Calculated properties

gas-phase reaction Ni(CO)4 → Ni(CO)3 + CO by a collision-limit estimate on ωB97M-V//PBE0-D3(BJ) with Lindemann falloff (remark: not checked against measurements; unsure, as CCSD(T) disagrees) -> log10 of an upper bound on the rate constant in s⁻¹ (300 °C, in 100 Pa of N2) 5.4
gas-phase reaction WH2Cp2 → WCp2 + H2 by a collision-limit estimate on ωB97M(2)//PBE0-D3(BJ) with Lindemann falloff (remark: not checked against measurements; the products need a change of spin) -> log10 of an upper bound on the rate constant in s⁻¹ (300 °C, in 100 Pa of N2) 0.8